Calculated properties

Sr3BPO3 (P6_3/mmc), lattice fixed to that of Ba3BPO3 | DD-r²SCANH | calculated smallest direct gap: 3.063 eV
Li2AgPSe4 (I-42m) | SevenNet-0 (machine-learned potential) | shear modulus (Hill average): 6.66 GPa | Young's modulus (Hill average): 18.42 GPa | elastic constant C11: 38.22 GPa | elastic constant C12: 27.04 GPa | elastic constant C13: 21.89 GPa | elastic constant C33: 26.19 GPa
Lu2AlSn3O6 (C2/m) | MACE-MPA-0 (machine-learned potential) | energy of formation: -2.48 eV/atom
PbS2 (I4/mcm) | SCAN+rVV10 | volume: 23.4 Å³/atom
TiIrCuAl (F-43m) | BLYP | density of states within about 0.2 eV of the Fermi level: 0.855 states/eV per atom | mean Fermi velocity: 2.715 10⁵ m/s
Mg3Zn3S2Te4 (P3m1) | r²SCAN | volume: 27.6 Å³/atom
GaAl4As4Sb (Imm2) | r²SCAN | longitudinal speed of sound in a polycrystal: 5.541 km/s | transverse speed of sound in a polycrystal: 3.198 km/s | elastic Debye temperature: 365.9 K
ordered RbVBr2.5Cl0.5 (Amm2) | r²SCAN (remark: not the ground state) | mean distance from Cl to its 2 nearest neighbours: 2.483 Å
CaB2Se4 (Cccm), lattice fixed to that of CaB2S4 | r²SCAN | mean distance to the nearest neighbour: 2.148 Å | mean distance from the Se site to its 2 nearest neighbours: 2.031 Å
ordered W0.5Mo0.5Al5 (P312) | GGA-PBEsol | phonon-limited resistivity at 300 K: 12.1 μΩ cm
ZrW2S5Se (Cm), at a pressure of 3 GPa | r²SCAN+rVV10 | volume: 19.0 Å³/atom
ordered Cs0.75Rb0.25AsH (P1), at a pressure of 2 GPa | GLLB-SC | calculated band gap: 1.64 eV